F_O in low-density a-InGaZnO4 (5.24 g/cm³), Fermi level at Ec, μ referenced to ½E[F2] and ½E[O2] | DFT-r2SCAN (remark: a learned potential made the glass; not checked against measurements; some of its traps are shallow in r2SCAN, and may ionise in a larger cell) | formation energy spread (1σ) over sites at charge -1: 0.37 eV